First-principles data

* PdBrCl in Pc: r2SCAN+rVV10 calculated offset of the lowest direct gap above the band gap Eg in a free-standing single layer 0.26 eV, isolated-layer ionization energy IE (work function if metallic) 6.44 eV, vacuum-level shift from one side of a freestanding layer to the other 0.64 eV, calculated band gap increase from bulk to freestanding monolayer 0.46 eV, net magnetic moment per unit area of a freestanding monolayer 0 μB per nm²